Calculated properties

| Compound | Space group | Theory | Result |
|---|---|---|---|
| ZnCrO(PO4) | C2/c | r2SCAN+U | O 2p electron count per atom (filled states) 5.1; centroid of the occupied O 2p PDOS (E_VBM = 0) -4.46 eV |
| La3RhCu | P21/c | r²SCAN | La 5d electron count per atom (filled states) 2.2; normalized first moment of the occupied La 5d projected density of states about E_F -1.69 eV; La 4f electron count per atom (filled states) 0.2; normalized first moment of the occupied La 4f projected density of states about E_F -1.76 eV; Rh 4d electron count per atom (filled states) 8.3; normalized first moment of the occupied Rh 4d projected density of states about E_F -2.66 eV |
| CsCl-type HoCd | - | r²SCAN | Ho 5d electron count per atom (filled states) 2.5; normalized first moment of the occupied Ho 5d projected density of states about E_F -1.72 eV; Cd 4d electron count per atom (filled states) 9.9; normalized first moment of the occupied Cd 4d projected density of states about E_F -8.98 eV |
| FeTiF6 | Immm | r2SCAN+U | Fe 3d electron count per atom (filled states) 6.1; centroid of the occupied Fe 3d PDOS (E_VBM = 0) -3.48 eV; Ti 3d electron count per atom (filled states) 1.7; centroid of the occupied Ti 3d PDOS (E_VBM = 0) -6.51 eV; F 2p electron count per atom (filled states) 5.6; centroid of the occupied F 2p PDOS (E_VBM = 0) -5.42 eV |
| PaOTe | P4/nmm | r2SCAN+rVV10 | Pa 6d electron count per atom (filled states) 2.0; normalized first moment of the occupied Pa 6d projected density of states about E_F -5.34 eV; Pa 5f electron count per atom (filled states) 1.8; normalized first moment of the occupied Pa 5f projected density of states about E_F -1.84 eV; O 2p electron count per atom (filled states) 4.6; normalized first moment of the occupied O 2p projected density of states about E_F -6.50 eV |
| LaNiCuAl | R3m | r²SCAN | Cu 3d electron count per atom (filled states) 9.7; normalized first moment of the occupied Cu 3d projected density of states about E_F -3.50 eV; Al 3p electron count per atom (filled states) 2.5; normalized first moment of the occupied Al 3p projected density of states about E_F -2.62 eV |
| Ag2MgCl6 | P21/c | r2SCAN+rVV10 | Ag 4d electron count per atom (filled states) 9.5; centroid of the occupied Ag 4d PDOS (E_VBM = 0) -3.21 eV; Cl 3p electron count per atom (filled states) 5.5; centroid of the occupied Cl 3p PDOS (E_VBM = 0) -2.38 eV |
| NaGaTeO5 | C2/c | r²SCAN | Te 5p electron count per atom (filled states) 1.2; centroid of the occupied Te 5p PDOS (E_VBM = 0) -5.47 eV; O 2p electron count per atom (filled states) 5.0; centroid of the occupied O 2p PDOS (E_VBM = 0) -2.22 eV |
| Y3MgCuAu2In2 | Amm2 | r²SCAN | In 5s electron count per atom (filled states) 1.2; normalized first moment of the occupied In 5s projected density of states about E_F -5.86 eV; In 5p electron count per atom (filled states) 2.6; normalized first moment of the occupied In 5p projected density of states about E_F -2.52 eV |
| potassium tetracyanothallate(III) | I41/a | r²SCAN | K 3p electron count per atom (filled states) 6.0; centroid of the occupied K 3p PDOS (E_VBM = 0) -9.97 eV; Tl 6s electron count per atom (filled states) 0.9; centroid of the occupied Tl 6s PDOS (E_VBM = 0) -6.53 eV; Tl 6p electron count per atom (filled states) 1.5; centroid of the occupied Tl 6p PDOS (E_VBM = 0) -1.94 eV |
| La5IrSi2 | Pnma | r²SCAN | La 5d electron count per atom (filled states) 2.1; normalized first moment of the occupied La 5d projected density of states about E_F -1.86 eV; La 4f electron count per atom (filled states) 0.2; normalized first moment of the occupied La 4f projected density of states about E_F -1.62 eV; Ir 5d electron count per atom (filled states) 7.9; normalized first moment of the occupied Ir 5d projected density of states about E_F -2.93 eV |
| YTaPd2Sn2 | Pmn21 | r²SCAN | Sn 5s electron count per atom (filled states) 1.4; centroid of the occupied Sn 5s PDOS (E_VBM = 0) -7.64 eV; Sn 5p electron count per atom (filled states) 3.0; centroid of the occupied Sn 5p PDOS (E_VBM = 0) -2.53 eV |
| C3H2CuN7 | P21/c | r2SCAN+rVV10 | Cu 3d electron count per atom (filled states) 9.7; centroid of the occupied Cu 3d PDOS (E_VBM = 0) -0.76 eV; C 2p electron count per atom (filled states) 2.0; centroid of the occupied C 2p PDOS (E_VBM = 0) -6.42 eV; N 2p electron count per atom (filled states) 3.1; centroid of the occupied N 2p PDOS (E_VBM = 0) -5.67 eV |
| CaSnGeO5 | C2/c | r²SCAN | Ge 4p electron count per atom (filled states) 1.0; centroid of the occupied Ge 4p PDOS (E_VBM = 0) -3.83 eV; O 2p electron count per atom (filled states) 5.1; centroid of the occupied O 2p PDOS (E_VBM = 0) -2.09 eV |
| Ca2Pd4AgAs3 | P-4m2 | r²SCAN | Pd 4d electron count per atom (filled states) 9.4; normalized first moment of the occupied Pd 4d projected density of states about E_F -3.30 eV; Ag 4d electron count per atom (filled states) 9.9; normalized first moment of the occupied Ag 4d projected density of states about E_F -4.78 eV; As 4s electron count per atom (filled states) 1.7; normalized first moment of the occupied As 4s projected density of states about E_F -11.55 eV |
| MgCo2Cl6 | C2/m | r2SCAN+U+rVV10 | Co 3d electron count per atom (filled states) 7.2; centroid of the occupied Co 3d PDOS (E_VBM = 0) -2.94 eV; Cl 3p electron count per atom (filled states) 5.6; centroid of the occupied Cl 3p PDOS (E_VBM = 0) -2.06 eV |